First-principles data

TaMo2N3 (Pmm2), neutral Mo-on-Ta antisite, 24-atom cell / PBE / average outward breathing displacement of the defect's nearest neighbours 0.009 Å / displacement d_max of the most displaced host atom 0.033 Å